Computed values

| formula | space group | system | theory | remark | Marcus barrier for electron capture in charge state +1 [eV] |
|---|---|---|---|---|---|
| monoclinic hafnium oxide | P2₁/c | complex formed by a Sn-on-Hf substitution and a H interstitial, net magnetization 0 μB (q = +1), 1 μB (q = 0) | HISS | one charge is never the lowest (negative U); such barriers missed their lab check, and real ones can be far lower | 0.00 |